* ordered SnSe0.25S0.25Te0.5 (Pm, #6): HSE06 hybrid DFT (remark: doubtful: it includes the strain energy of another functional's geometry) alloy formation enthalpy from the Pmc21 parent compounds Sn2STe and Sn2SeTe 0.691 meV/atom